| crystal | symmetry | functional | Rb–neighbour distance averaged over the 13 closest atoms [Å] |
|---|---|---|---|
| CsRb$_{3}$Hg$_{4}$ | P1, no. 1 | r2SCAN | 4.140 |